Simulation summary

According to HSE06-D3(BJ)//r2SCAN+rVV10, a neutral As atom on N's site in clean GaN(0001)-(2×2) surface with Ga adatoms (lateral cell area of 1.05 nm²) (remark: r2SCAN+rVV10 missed its lab check; includes a rearrangement of the surface) has a ΔE(6→4), negative when favorable of -0.56 eV.